Simulation summary

r2SCAN+rVV10 predicts that an I4/mmm RbAgO(110)/Fm-3m CaF2(110) junction has a work of separation per unit area of 0.769 J m⁻², a minimum atom–atom distance between film and substrate of 2.34 angstrom and an interfacial dipole of -1.03 eV.

r2SCAN+rVV10 gives an I4/mcm Ta2B(001)/Pnma Sb2Se3(100) junction a minimum atom–atom distance between film and substrate of 2.54 angstrom and an interfacial dipole of 0.268 eV.

r2SCAN+rVV10 gives a R-3c LaAlO3(11-20)/F-43m TiNiSn(110) junction a work of separation per unit area of 1.74 J m⁻², a minimum atom–atom distance between film and substrate of 1.92 angstrom and an interfacial dipole of -0.987 eV.

HSE06 + spin-orbit coupling gives Si0.6875Ge0.3125/Si0.40625Ge0.59375 on Si(110) an Ec(Si0.40625Ge0.59375) - Ec(Si0.6875Ge0.3125) of 0.0697 eV, an Ev(Si0.6875Ge0.3125) - Ev(Si0.40625Ge0.59375) of -0.301 eV, a theoretical bandgap of Si0.6875Ge0.3125 of 0.848 eV and a theoretical bandgap of Si0.40625Ge0.59375 of 0.616 eV.

r2SCAN+rVV10 gives a Pmmn TaNi3(100)/P63/mmc BN(0001) junction, fit 2 a minimum atom–atom distance between film and substrate of 2.15 angstrom and an interfacial dipole of 1.64 eV.

r2SCAN+rVV10 predicts that F-43m ZnTe(110) on Fm-3m YN(100), fit 2 has a work of separation per unit area of 0.493 J m⁻², a minimum atom–atom distance between film and substrate of 2.00 angstrom and an interfacial dipole of 1.46 eV.

HSE06 with r2SCAN's spin-orbit shift predicts that a bilayer with HfSSe on top of MoSeS has a theoretical bandgap of MoSeS of 1.94 eV and a theoretical bandgap of HfSSe of 1.41 eV.

HSE06 + spin-orbit coupling predicts that In0.25Al0.125Ga0.625As/Al0.1875Ga0.8125As0.75P0.25, strained to GaAs (001) has an Ec(Al0.1875Ga0.8125As0.75P0.25) - Ec(In0.25Al0.125Ga0.625As) of 0.361 eV, an Ev(In0.25Al0.125Ga0.625As) - Ev(Al0.1875Ga0.8125As0.75P0.25) of 0.215 eV, a theoretical bandgap of In0.25Al0.125Ga0.625As of 1.16 eV and a theoretical bandgap of Al0.1875Ga0.8125As0.75P0.25 of 1.73 eV.

r2SCAN+rVV10 gives a P63/mmc InGaO3(0001)/Fm-3m CeO2(111) junction a work of separation per unit area of 1.27 J m⁻², a minimum atom–atom distance between film and substrate of 1.87 angstrom and an interfacial dipole of 0.356 eV.

DFT-r2SCAN gives Nb4Sn3 (No. 139) a bulk modulus B of 146 GPa.

r2SCAN+rVV10 gives a F-43m CdS(110)/Ia-3 Mg3P2(110) junction a work of separation per unit area of 1.48 J m⁻², a minimum atom–atom distance between film and substrate of 2.42 angstrom and an interfacial dipole of 0.507 eV.

r2SCAN+rVV10 with HSE06 band edges predicts that SnSe2 on Mo0.75W0.25Se2 (remark: this method failed a lab check: barrier for holes) has an Ev(Mo0.75W0.25Se2) - Ev(SnSe2) of 0.959 eV.

r2SCAN+rVV10 predicts that a Pm-3m ScPt(110)/Fm-3m LaTe(100) junction has a work of separation per unit area of 1.33 J m⁻², a minimum atom–atom distance between film and substrate of 2.79 angstrom and a work function of ScPt minus that of LaTe of 0.911 eV.

r2SCAN+rVV10 predicts that an Ag(111)/N-terminated Ta2N(11−21) stack has an interface separation energy of 1.41 J m⁻², an interfacial work of adhesion (bounded above by 2γ of the metal) of 1.41 J m⁻², a wetting angle of 82.1 deg and an equilibrium interface separation deq of 1.93 angstrom.

r2SCAN+rVV10 with HSE06 band edges gives the P63/mmc Os(0001)/R-3m Bi2Se3(0001) contact (remark: this method failed a lab check: a barrier's change between two metals on one substrate) a hole injection barrier of 1.13 eV.

DD-r2SCANH with spin-orbit coupling predicts that Ca3AsI3 (No. 214) has a difference between the lowest direct and fundamental band gaps (E_dir − Eg) in DD-r2SCANH of 0.00 eV.

r2SCAN+rVV10 predicts that Sc4SbTe4 (C2/m) has a net spin moment of 0.00 μB/atom.

a dielectric-dependent hybrid + spin-orbit coupling predicts that SrSn0.25Ti0.75O3/SrTiO3, strained to SrTiO3 (001) (remark: this method failed a lab check: barrier for electrons) has an Ec(SrTiO3) - Ec(SrSn0.25Ti0.75O3) of -0.0691 eV.

r2SCAN+rVV10 gives a Rh(111)/rutile-type GeO2(100) stack (remark: this method failed a lab check: a work of adhesion's change between two substrates) an interface separation energy of 1.10 J m⁻², an interfacial work of adhesion (bounded above by 2γ of the metal) of 1.10 J m⁻² and a wetting angle of 126 deg.

DFT-r2SCAN predicts that SrZn2O3 (Immm) has a bulk modulus B of 134 GPa.

r2SCAN+rVV10 gives a Fm-3m Pt(111)/F-43m InP(111)B junction (remark: this method failed a lab check: work of separation) a work of separation per unit area of 2.87 J m⁻².

r2SCAN+rVV10 with HSE06 band edges predicts that P-3m1 La2O3(0001) on P63/mmc CaIn2P2(0001) has an Ev(La2O3) - Ev(CaIn2P2) of -2.74 eV and an Ec(La2O3) - Ec(CaIn2P2) of 1.39 eV.

r2SCAN+rVV10 gives a P63/m Nb3Se4(10-10)/Imm2 Cu2SnTe3(010) junction a work of separation per unit area of 0.828 J m⁻², a minimum atom–atom distance between film and substrate of 2.46 angstrom and a work function of Nb3Se4 minus that of Cu2SnTe3 of -0.877 eV.

r2SCAN+rVV10 with HSE06 band edges gives a Sn(100)/ZnTiO3(10−14) stack an electron injection barrier of 0.910 eV.